Computed values

Co2LaB2(100) surface in I4/mmm (3.6 Å thick film) was studied in vdW-DF2, where its work function equals 3.46 eV.
Within GGA-PBE, NiPtGe2(010) surface in P2_1/m (7.2 Å thick film) is found to have a work function of 4.73 eV.
A sheet of NbSSe in P63mc (2 layers) was studied in LDA (remark: doubtful), where its work function equals 6.08 eV.
ordered Ta0.5Nb0.5P(010) surface in Pc (14.1 Å thick film) was studied in GGA-PBEsol, where its work function equals 4.07 eV.
Within LDA, B substituting for Ge in a sheet of GeBiSbTe4 (1 in 4) (remark: doubtful) is found to have a work function of 4.66 eV.
PdYGe(110) surface in F-43m (4.5 Å thick film) was studied in r²SCAN, where its work function equals 3.16 eV.
Ni2Pt(100) surface in Immm (4.0 Å thick film) was studied in GGA-PBE, where its work function equals 4.76 eV.
Within GGA-PBE, Ag3Au(001) surface in C2/m (4.9 Å thick film) is found to have a work function of 4.84 eV.
Within LDA, a sheet of CoI2 in P-3m1 (1 layer) is found to have a work function of 4.61 eV.
Within GGA-PBE, Pb2GaHg2Pt(11-20) surface in R-3m (7.1 Å thick film) is found to have a work function of 4.01 eV.
Within GGA-PBEsol, fluorite-type cobalt disilicide(111) surface in Fm-3m (15.4 Å thick film) is found to have a work function of 5.15 eV. In experiments on CoSi2 (Fm-3m), the work function is 4.62 eV (polycrystal).
dhcp silver(0001) surface (16.5 Å thick film) was studied in r²SCAN, where its work function equals 4.37 eV. Experimentally, Ag (Fm-3m) has a work function of 4.7 eV (photoelectric).
CoSc3C4(100) surface in Immm (5.1 Å thick film) was studied in LDA, where its work function equals 3.99 eV.
Within SCAN, Ga3Li(111) surface in Pm-3m (7.0 Å thick film) is found to have a work function of 4.08 eV.
Within GGA-PBE, ordered W0.5Mo0.5(010) surface in Imma (8.9 Å thick film) is found to have a work function of 4.86 eV.
Within GGA-PBEsol, the (010) surface of PtPdGeSi in Pmc21 (18.3 Å film) is found to have a work function of 4.34 eV.